| compound | symmetry | system | theory | remark | result |
|---|---|---|---|---|---|
| pentatitanium trisilicide | P6<sub>3</sub>/mcm | Os<sub>i</sub> center | r²SCAN | not checked against measurements; a lower, disordered structure isn't counted | solution energy (against bulk Os) 1.80 eV |
| dipalladium silicide | P-62m | Mg<sub>i</sub> center | optB86b-vdW on r²SCAN geometries | not checked against measurements | solution energy (against bulk Mg) -0.18 eV |